Simulation summary

With HSE06@PBE, we obtain for the (110) facet of Li$_{4}$C$_{2}$PN$_{3}$ (space group Amm2) (slab thickness = 4.0 Å) a computed minimum direct band gap of 4.087 eV.